α-cristobalite SiO2(101) with 4.9 single silanols per nm², reaction O-Co(C5H5)* + MeOH → O-Co(OMe)* + CpH (co-reactant's ligand exchange; following O-H* + CoCp2 → O-Co(C5H5)* + CpH; the grafted Co is bonded to one O and one OH of the surface), 1.63 nm² cell by ωB97M-V//r2SCAN+rVV10 (remark: r2SCAN+rVV10 missed its lab check on barriers; a spin crossing wasn't calculated; its electronic state is in doubt; the reference surface isn't in its lowest form; the reference surface relaxed to a lower form) → activation barrier (from the adsorbed state) 0.91 eV, overall barrier (largest rise from any state to a later one, desorption included) 1.18 eV